{"formula": "film of L10 MnPt(110) on rock-salt PaN(111)", "xc": "r2SCAN+rVV10", "work of separation [J/m²]": 3.82, "shortest distance across [Å]": 2.75, "contact potential [eV]": 1.35}
{"formula": "film of cubic CoAl(110) on tetragonal Ga2AsP(100) [zincblende (110)]", "xc": "r2SCAN+rVV10", "shortest distance across [Å]": 2.20, "interface dipole [eV]": 0.76}